Calculated properties

crystal, system, method, avg. d(Si–O_ligand) [angstrom], average Si–OH bond length [angstrom], number of solute–H···OH₂ hydrogen bonds to the outer waters, total number of HBs accepted from the outer solvating waters
[Si(H₃SiO₄)₂(OH)₂]⁰(aq), "tetrahedral, singlet, ligand bound by 2 O, protonated at O ×6; ligand, in any protonation state: silicate", B3LYP-D4/C-PCM with 12 explicit outer waters, 1.632, 1.626, 6, 5